DFT results

When Ca16Mg7ReBi16 in No. 1 is calculated with r²SCAN+rVV10, the modulus of elasticity in shear is 21 GPa and the modulus of elasticity is 51 GPa. We ran r²SCAN+rVV10 on BaIn2P2 in No. 11 and found that its modulus of elasticity in shear is 30 GPa and its modulus of elasticity is 73 GPa. We ran r2SCAN on La31Y in No. 221 and found that its modulus of elasticity in shear is 9 GPa and its modulus of elasticity is 25 GPa. We ran r²SCAN+rVV10 on Ta2Mo3Si in P63/mmc and found that its modulus of elasticity in shear is 111 GPa and its modulus of elasticity is 290 GPa. We ran r²SCAN+rVV10 on BeAl2SiN4 in No. 121 and found that its modulus of elasticity in shear is 149 GPa and its modulus of elasticity is 365 GPa. When Zn3Ta2O8 in C2/c is calculated with r2SCAN, the modulus of elasticity in shear is 46 GPa and the modulus of elasticity is 124 GPa. When Zn2Sn2SbP3 in C2 is calculated with r²SCAN+rVV10, the modulus of elasticity in shear is 38 GPa and the modulus of elasticity is 97 GPa. We ran r2SCAN on Hf5GaSn3 in No. 193 and found that its modulus of elasticity in shear is 78 GPa and its modulus of elasticity is 194 GPa.